## isolated neutral Si–Tl diatomic system, most stable electronic state found, E = 0 for the dissociated atoms
scalar-relativistic r²SCAN results
remark: not checked against measurements
interatomic potential energy U(r) at r = 0.25 Å: 10551.5 eV
interatomic potential energy U(r) at r = 0.3 Å: 6774.3 eV
interatomic potential energy U(r) at r = 0.35 Å: 4572.1 eV
interatomic potential energy U(r) at r = 0.4 Å: 3192.5 eV
interatomic potential energy U(r) at r = 0.45 Å: 2275.9 eV
interatomic potential energy U(r) at r = 0.5 Å: 1654.4 eV

## aqueous conversion of [Ga(C6H5O7)(OH)(H2O)2]⁻ (octahedral, singlet, ligand bound by 1 alcohol O and 2 carboxyl O, protonated at carboxyl O) to [Ga(C6H5O7)(OH)(H2O)]⁻ (trigonal bipyramidal, singlet, ligand bound by 1 alcohol O and 2 carboxyl O, protonated at carboxyl O), balanced by liquid water; ligand, in any protonation state: citrate
ωB97M-V/SMD//B3LYP-D4 with no outer waters results
remark: not checked against measurements
standard-state Gibbs free energy change (25 °C): 1.1 kJ/mol